Calculated properties

Compound	System	Theory	Remark	Result
shorted thin-film capacitor of wurtzite-structured ZnO(0001) with N-terminated VN(111) as top and bottom electrodes	8-cation-layer monodomain film, abrupt interfaces, NaCl-type VN strained to match	r²SCAN+rVV10	not checked against measurements; an electrode reconstructed	perpendicular strain ε_⊥ at the centre of the film, measured from bulk with the same in-plane lattice -0.3 %
H-terminated Si(100)-(2×1), one H per dimer atom	etch step (*Ge)(*Si)(*SiH)SiF + HF(g) + H2O(g) → (*Ge)(*Si)SiF2 + *SiH2 + H2O(g) (HF breaking the Si-Si dimer bond, with H2O as the proton's relay; Ge in place of one of the site's Si neighbours), periodic surface cell, 1.18 nm² in area	RPBE//r²SCAN+rVV10	not checked against measurements	pre-reaction coadsorption energy of both molecules, negative when bound -0.06 eV